When trigonal La₄S₂Br₃ (No. 164) is calculated with r2SCAN+rVV10, the absorption of a small sphere in water (400 to 700 nm) is 42 μm²/μm³ and the absorption of a small sphere in water (700 to 1350 nm) is 9.2 μm²/μm³.
When In3Ga2Sn2 (C2/m) is calculated with r2SCAN, the electrons per atom (filled shells, Ga 4p) is 2.0, the band centre from the Fermi level (filled shells, Ga 4p) is -3.73 eV, the electrons per atom (filled shells, Sn 5s) is 1.4, the band centre from the Fermi level (filled shells, Sn 5s) is -6.81 eV, the electrons per atom (filled shells, Sn 5p) is 2.4 and the band centre from the Fermi level (filled shells, Sn 5p) is -3.16 eV.
When Ca4Rh7As6 (Im-3m) is calculated with r2SCAN, the bulk modulus is 122 GPa.
When monoclinic Na₂CoO₃ (No. 12) is calculated with HSE06, the calculated least direct gap is 2.86 eV.
We ran r2SCAN on orthorhombic CoNiPd₂As₂ (No. 72) and found that its mean Bader charge (Co) is 0.14 e, its mean Bader charge (Ni) is 0.12 e, its mean Bader charge (Pd) is -0.02 e and its mean Bader charge (As) is -0.12 e.
We ran r2SCAN on rhombohedral ScTi₆Sn₄ (No. 166) and found that its bulk modulus is 102 GPa.
We ran r2SCAN on tetragonal MnRu₂Ir₅ (No. 139) and found that its site moments (Mn) is 3.47 μB and its site moments (Ru) is -0.21 μB.
When apatite-type NaSr₃Y(PO₄)₃F (No. 147) is calculated with r2SCAN shifted to the HSE06 gap, the onset of direct absorption at 1 per μm is 8.15 eV, the calculated onset above band gap is 0.87 eV, the onset of direct absorption at 10 per μm is 8.45 eV, the direct absorption at 589 nm is 0.00 per μm and the efficiency of an ideal solar cell 0.5 μm thick by direct absorption is 0.0 %.
We ran HSE06 on tetragonal La₂MgS₄ (No. 122) and found that its calculated band gap is 2.98 eV.
We ran r2SCAN on monoclinic MgZn₃Al₂ (No. 15) and found that its volume is 16.1 Å³/atom.
We ran r2SCAN + spin-orbit coupling on orthorhombic Ba₂TaMoN₅ (No. 36) and found that its valence spin splitting is 43 meV, its conduction spin splitting is 15 meV and its conduction spin splitting coefficient α is 0.35 eV Å.
We ran r2SCAN on monoclinic YPuO₅ (No. 15) and found that its mean electron mass is 3.30 m_e.
When monoclinic SrPbI₄ (No. 10) is calculated with r2SCAN + spin-orbit coupling, the valence spin splitting is 0.00 meV, the valence spin splitting coefficient α is 0.00 eV Å, the conduction spin splitting is 0.00 meV and the conduction spin splitting coefficient α is 0.00 eV Å.
We ran r2SCAN+U on orthorhombic SrCo(AsO₄)(OH) (No. 19) and found that its energy above hull is 0.0 meV/atom and its density is 4.72 g/cm³.
When monoclinic Y₆As₂TeS₃ (No. 12) is calculated with r2SCAN, the elastic constant (C44) is 84.3 GPa, the elastic constant (C55) is 44.3 GPa, the elastic constant (C66) is 39.9 GPa, the elastic constant (C15) is 19.6 GPa, the elastic constant (C25) is -11.9 GPa and the elastic constant (C35) is -10.4 GPa.
When ZrS2 (P-3m1) is measured, the refractive index is 3.14 (in the basal plane). We ran r2SCAN shifted to the HSE06 gap on monoclinic ZrS₂ (No. 12) and found that its refractive index at 589 nm (at 12° from c) is 3.51, its refractive index at 589 nm (at 13° from a) is 3.74 and its refractive index at 589 nm (along b) is 3.91.
When KYSnSe4 (P21) is calculated with r2SCAN+rVV10, the nearest neighbours (Sn–Se) is 2.48 Å, the nearest neighbours (Y–Se) is 2.93 Å and the nearest neighbours (K–Se) is 3.25 Å.
When tetragonal ZnBeF₄ (No. 82) is calculated with HSE06, the calculated least direct gap is 8.21 eV and the calculated band gap with spin-orbit coupling is 8.09 eV.
When tetragonal Yb₂Pd₂In (No. 127) is calculated with r2SCAN, the plasma frequency is 3.01 eV, the rms Fermi velocity is 3.12 ×10⁵ m/s, the resistivity times mean free path is 18.9 ×10⁻¹⁶ Ω m², the lowest plasma frequency is 2.97 eV, the highest plasma frequency is 3.02 eV and the resistivity times mean free path along best axis is 18.5 ×10⁻¹⁶ Ω m².
We ran r2SCAN+rVV10 on Tl2UPu2S6 (C2/m) and found that its electron density of states mass is 5.3 m_e, its effective density of conduction states at 300 K is 3.1e+20 per cm³, its distance to the next conduction band of its spin is 0.00 eV, its distance to the conduction bottom of the other spin is 0.77 eV, its hole mass is 1.7 m_e and its hole density of states mass is 2.3 m_e.
We ran r2SCAN on monoclinic Pt₇Zn₃ (No. 12) and found that its elastic constant (C11) is 319 GPa, its elastic constant (C12) is 200 GPa, its elastic constant (C13) is 164 GPa, its elastic constant (C22) is 295 GPa, its elastic constant (C23) is 185 GPa and its elastic constant (C33) is 316 GPa.
We ran r2SCAN on BaCu2Si3 (Cmcm) and found that its permittivity at 633 nm (ε1) is 2.1 and its permittivity at 633 nm (ε2) is 17.
We ran r2SCAN on Ti2VIr2CuAl2 (P-4m2) and found that its sizes of spin moments (with spin-orbit coupling, V) is 2.00 μB and its net spin moment (with spin-orbit coupling) is 2.15 μB per formula unit.
We ran r2SCAN on Y2Ni6B (Fm-3m) and found that its calculated band gap is 0.00 eV.
When orthorhombic Sr₂Au₂Bi (No. 71) is calculated with r2SCAN+rVV10, the quadrupole coupling size (Bi) is 487 MHz and the highest NQR line (Bi) is 80.8 MHz.
We ran r2SCAN+U on monoclinic CuV₂(NH₃)₂O₆ (No. 13) and found that its volume is 10.2 Å³/atom.
We ran r2SCAN+rVV10 shifted to the HSE06 gap on NaLaBr4 (P2/c) and found that its refractive index at long wavelengths is 1.79, its electronic permittivity is 3.20, its refractive index at 589 nm is 1.82, its birefringence at long wavelengths is 0.043, its birefringence at 589 nm is 0.048 and its Abbe number is 32.
We ran r2SCAN on orthorhombic TiPd₂Pt₅ (No. 55) and found that its mean Bader charge (Ti) is 1.69 e, its mean Bader charge (Pd) is -0.03 e and its mean Bader charge (Pt) is -0.32 e.
We ran r2SCAN on tetragonal FeNiAu₂ (No. 99) and found that its states at the Fermi level is 0.44 per eV per atom.
When trigonal FeTiRuO₆ (No. 163) is calculated with HSE06, the calculated band gap is 1.97 eV.
When PrMn7O12 (C2/m) is calculated with r2SCAN+U, the unscreened plasma energy of free electrons is 2.25 eV, the least unscreened plasma energy over polarisations is 1.91 eV, the sunlight absorbed by an opaque piece is 70 %, the daylight through a 10 nm film is 81 % and the mean interband ε2 from 800 to 2500 nm is 10.
When monoclinic C₁₅H₇N₃S₂ (No. 11) is calculated with r2SCAN+rVV10, the mean Bader basin volume (C) is 10.6 Å³, the mean Bader basin volume (H) is 6.8 Å³, the mean Bader basin volume (N) is 22.4 Å³ and the mean Bader basin volume (S) is 22.8 Å³.